First-principles data

* YB (Cmcm, No. 63), neutral H at an interstitial site, 36-atom cell, B-rich: vdW-DF3-opt2 (remark: doubtful: it includes the strain energy of another functional's geometry) formation energy -0.9 eV
* LiYbW2O8 (P2/c), N substituting for O (site 1 of 4), 1 in 32: DFT-PBEsol lattice constant a 4.968 Å, lattice constant b 5.867 Å, lattice constant c 10.87 Å, mean distance from the doped site to its 4 nearest neighbours 2.153 Å, change in volume per atom 0.043 %
* InPdPtZr(110) surface (F4̄3m, No. 216), 6.9 Å film: DFT-PBEsol density of states within about 0.2 eV of the Fermi level 0.568 states/eV per atom
* Al₃Ga₃Y₂ (Pmmm, No. 47), neutral antisite Al on the Y sublattice, 32-atom cell: DFT-PBEsol density of states within about 0.4 eV of the Fermi level 0.382 states/eV per atom
* V6RhGa (Pm-3), neutral Rh vacancy, 32-atom cell: DFT-HSE06 density of states within about 0.4 eV of the Fermi level 0.806 states/eV per atom
* Si4GeSn3 (P3m1), neutral Ge vacancy, 32-atom cell: MVS density of states within about 0.4 eV of the Fermi level 0.161 states/eV per atom
* Sn2Pt2S7Te (Cm), neutral Te-on-Sn antisite (next to 5 S and 1 Te), 24-atom cell, from the pure elements: mBEEF (remark: doubtful: it includes the strain energy of another functional's geometry) formation energy 1.8 eV
* BiSr₂F₂ (I4/mmm, No. 139): DFT-HSE06 density of states within about 0.4 eV of the Fermi level 0.140 states/eV per atom